Computed values

Crystal	Symmetry	experiment	Theory	Bulk modulus B$_0$ [GPa]
Lu$_7$Pd$_2$Te$_2$ (lutetium palladium telluride)	No. 44	-	r2SCAN	70
Rh8IrAg3Zn12	I4/mmm	-	r2SCAN	179
ordered Ba$_{0.5}$Sr$_{0.5}$F$_2$	No. 123	-	r2SCAN	67
calcite-type iron(III) borate	-	bulk modulus = 223.5 GPa (trigonal, 298 K, adiabatic, Hill average of single-crystal stiffnesses, Brillouin scattering)	r2SCAN	193